At the HISS level, V_Si near the SiO2/Si0.75Ge0.25(001) interface (Si0.75Ge0.25 pseudomorphic to Si) (z = 0.9 Å into Si0.75Ge0.25, with z = 0 at interface 1, site surrounded by 2 O and 2 Si nearest neighbours) (remark: one site in one model; one charge is only metastable; the defect moves or rebonds away from this site; includes a wider rearrangement of the stack; its rebonding leaves an atom further out short of a bond; the same calculation in HSE06 missed its lab check) shows a -1/-2 trap level above the Si0.75Ge0.25 valence band edge of 1.26 eV.

According to DFT-HSE06, Ti on Si's site near the interface of pseudomorphic Si0.75Ge0.25 on Si(001) (2.1 Å from interface 1 on the Si0.75Ge0.25 side, site with 4 Si neighbors) (remark: one site in one model) has a 0/-1 trap level above the Si0.75Ge0.25 valence band edge of 0.62 eV, a conduction band minimum of Si0.75Ge0.25 minus the (0/-1) charge transition level of 0.30 eV, a defect level (0/-1) above EV of silicon of 0.88 eV and an Ec − E(0/-1), Si of 0.25 eV.